Computed values

Within r²SCAN, Sc4Pt2Cu3 [P-3m1] is found to have an interband part of Im ε(ω) at a photon energy of 0.5 eV of 80, an interband part of Im ε(ω) at a photon energy of 0.75 eV of 62, an interband part of Im ε(ω) at a photon energy of 1 eV of 48, an interband part of Im ε(ω) at a photon energy of 1.25 eV of 30, an interband part of Im ε(ω) at a photon energy of 1.5 eV of 19 and an interband part of Im ε(ω) at a photon energy of 2 eV of 12.